Computed values

compound & system & theory & remark & result \\
\hline
antipolar orthorhombic ZrO$_2$ (space group Pbca) in which cerium substitutes for 12.5% of the cations by filling consecutive cation layers one at a time (layers normal to b of the polar phase) & σ = 0, Zr$_{28}$Ce$_4$O$_{64}$ supercell & PBEsol & not checked against measurements & energy relative to the polar Pca21 phase -3.6 meV per formula unit \\
amorphous In-Ga-Zn-O (In:Ga:Zn = 1:1:2) & Zn atom (neighbours O at 1.87, 1.89 and 1.90 Å; nearest metal Zn at 2.70 Å; 2.41 Å from the defect) at an O vacancy (charge +2; the missing O was bonded to 1 In, 1 Ga and 2 Zn; nearest metals Zn at 2.4 Å, In at 2.4 Å, Zn at 2.6 Å, Ga at 2.8 Å and Ga at 3.6 Å) & LAK on r²SCAN geometries & such values missed their lab check; a learned potential made the glass; includes a lasting rearrangement of the glass & quadrupole coupling C_Q of ⁶⁷Zn 53.1 MHz; field-gradient asymmetry η 0.25 \\
PO/NiAl(110) with mixed Al/Ni termination & - & rev-vdW-DF2 & this method missed its lab check & formation energy (against H2O(g), PH3(g) and H2(g)) -1.01 eV \\
amorphous In-Ga-Zn oxide (In:Ga:Zn = 5:1:3) & Ga atom (bonded to 4 O; 3.22 Å from the defect) at interstitial H (charge -1; as H on metal; nearest metals Zn at 1.7 Å, In at 1.8 Å, Zn at 2.6 Å, Zn at 3.1 Å and Ga at 3.2 Å) & HSE06 on r²SCAN geometries & such values missed their lab check; a learned potential made the glass; usually not the lowest form at this charge & quadrupole coupling C_Q of ⁷¹Ga 6.6 MHz \\
an isolated pair of neutral La and Hg atoms & lowest electronic state found, classical scattering by the repulsive part of the potential, by centre-of-mass energy & scalar-relativistic MP2 & not checked against measurements & momentum-transfer cross section (at 100 eV) 6.02 Å²; momentum-transfer cross section (at 300 eV) 3.93 Å²; momentum-transfer cross section (at 1000 eV) 2.32 Å²; momentum-transfer cross section (at 3000 eV) 1.31 Å² \\
isolated neutral O–Cs atom pair & unrestricted formalism, lowest electronic state obtained & scalar-relativistic r²SCAN & - & expectation value of S² (0.2 Å apart) 3.75; expectation value of S² (0.25 Å apart) 3.75; expectation value of S² (0.3 Å apart) 0.75; expectation value of S² (0.35 Å apart) 0.75; expectation value of S² (0.4 Å apart) 0.76; expectation value of S² (0.45 Å apart) 0.76 \\
Ti–O bond cleavage in the titanium silicate cluster model Ti(OH)$_3$–OSi(OH)$_3$ by HF with H$_3$O⁺ in aqueous solution & route starting with metal binding of the new group, in 1 M pre-associated etchant with 3 extra explicit solvent waters & ωB97M-V/SMD//B3LYP-D4 & this method missed its lab check; includes the metal's uptake of water; the metal may hold too few waters; forms with a further bridge, which can be much lower, were left out & electronic energy of the reactant complex relative to the separated reactants -93.8 kJ/mol; electronic energy of the first transition state relative to the separated reactants (Ti-F forms and H transfer) -92.5 kJ/mol; electronic energy of the first intermediate relative to the separated reactants (with the bond whole and a new group other than water on the metal) -136.3 kJ/mol; electronic energy of the second transition state relative to the separated reactants (H transfer) -108.9 kJ/mol; electronic energy of the second intermediate relative to the separated reactants (with the bond whole and a new group other than water on the metal) -113.9 kJ/mol; electronic energy of the third transition state relative to the separated reactants (Ti-O breaks) -101.5 kJ/mol \\
interstitial hydrogen near the interface between amorphous HfO$_2$ and the underlying amorphous SiO$_2$ & host a-SiO$_2$, depth from interface 2: 0.4 Å, bonded neighbors: 1 O at q = +1, 1 Si at q = -1 & HSE06 & one site in one model; not converged with the cell's size; its depth differs with its charge; this method missed its lab check & transition level above valence band of amorphous HfO2 (+1/-1) 3.70 eV; transition level below conduction band of amorphous HfO2 (+1/-1) 1.86 eV; transition level above valence band of amorphous SiO2 (+1/-1) 4.16 eV; transition level below conduction band of amorphous SiO2 (+1/-1) 3.31 eV \\
InN & Ti interstitial (Ti$_\text{i}$) & HSE06 + a hydrogenic model with r²SCAN's band mass & an unsure finite-size correction; a lower state may be missing; less sure for a partly filled d or f shell; this method missed its lab check & transition level above valence band (+4/+3) 0.59 eV; transition level below conduction band (+4/+3) 0.09 eV; transition level above valence band (+3/+2) 0.63 eV; transition level below conduction band (+3/+2) 0.05 eV; transition level above valence band (+2/+1) 0.66 eV; transition level below conduction band (+2/+1) 0.02 eV \\
reaction MoH((CH3)3CN)2Cl* + H* → Mo((CH3)3CN)2Cl* + H2* on Mo(110) & - & optB88-vdW//rev-vdW-DF2 & the same calculation in rev-vdW-DF2 missed its lab check; a ligand is bound by another atom than usual; probably too high; only an estimate, as no saddle converged; further bonds break past the saddle & activation barrier from the separately adsorbed reactants 1.55 eV \\
unsupported 6-cation-layer ZrO$_2$ (010) slab cleaved from the monoclinic P21/c phase & 1 × (O → NH) per face per cell, cell area 27 Å² & HSE06 on r²SCAN+rVV10 geometries & this method missed its lab check; sensitive to the arrangement of H; the k-mesh can miss a band edge & ionisation energy (from the bulk band edge, mean of both faces) 7.72 eV \\
OH-terminated hexagonal La$_2$O$_3$(0001) at a coverage of 10.0 OH nm⁻² & butanethiol adsorbed, 1.20 nm² periodic slab model & transition-state theory on r²SCAN+rVV10 & not checked against measurements; includes a rearrangement of the surface; the slab has a lower form; the surface has many forms, and lower ones may exist & Arrhenius activation energy of molecular desorption (250 °C) 0.74 eV; log10 of the prefactor of molecular desorption in s⁻¹ (250 °C) 17.6; log10 of the rate constant of molecular desorption in s⁻¹ (150 °C) 8.7; log10 of the rate constant of molecular desorption in s⁻¹ (250 °C) 10.5; log10 of the rate constant of molecular desorption in s⁻¹ (350 °C) 11.6; log10 of the rate constant of molecular desorption in s⁻¹ (450 °C) 12.4 \\